Calculated properties

triclinic C<sub>30</sub>H<sub>28</sub>F<sub>4</sub>N<sub>12</sub>O<sub>6</sub> (space group P-1) / HSE / calculated minimum direct band gap: 3.96 eV / calculated band gap with SOC: 3.93 eV